Formula, Space group, System, Theory, Remark, Cell volume per atom [Å3/atom]
Hf1 Ni3 P4 Pd1 Ti2, Pm, (001) plane strained biaxially by +2%, PET-MAD-S 1.6 (machine-learned potential), -, 14.5
RbGaTe2, Ama2, -, GGA-PBEsol, -, 42.1
ordered Al0.8Ga0.2As, I-4, -, DFT-LDA, -, 22.4
Ag2 La3 Ni1 Sn3, P-62m, -, DFT-LDA, -, 23.3
ordered Zn0.25Hg0.75Te, P-43m, -, BEEF-vdW, -, 36.1
HfVPt2Se8, P2/m, no spin, r2SCAN+D3(BJ)-ATM, -, 22.6
Cu2 Ge1 O4, C2/c, -, HSE, -, 10.9
NbPdSi, Pnma, -1% biaxial strain in the (001) plane, HSE12, -, 14.7
Ag1 In5 La1, P4/mmm, -, GGA-PBEsol, -, 25.0
Ti2Co2SiGe, Pmc21, Pmc21 order with 67% unlike pairs, GGA-PBEsol, -, 13.0
W2TiVO8, Cmmm, -, HSE, not the ground state, 10.6
ZnZrPd2, P63/mmc, -, HSE, -, 17.0
Ga3 Nb1 Zr4, I4/mmm, -, PET-OMat-S (machine-learned potential), -, 19.4
Al1 Rh4 Sc2 Tl1, P4/mmm, -, HSEsol, -, 15.3
Cs2 Hf1 Na2 Se4, C222, -, r²SCAN, -, 37.4
Al2 C2 Cr1 Ta3, P3m1, -, PET-OMat-S (machine-learned potential), -, 13.8